Calculated properties

B2 GaRu / PBEsol+SOC / DOS near E_F (about ±0.2 eV): 0.882 states/eV per atom / average Fermi velocity: 4.766 10⁵ m/s
AlB2-type B₂Ta, under +5.4% shear between [1-100] and [0001] / MACE-MPA-0 (machine-learned potential) / lowest zone-centre optic mode frequency (negative when imaginary): 311.2 cm-1